Within r2SCAN, a TiSi$_2$/Si (111) Schottky junction is found to have an interface energy of 1.34 J/m2.
a Sc$_3$Si$_5$/Ge (111) Schottky junction was studied in r2SCAN, where its interface energy equals 0.30 J/m2.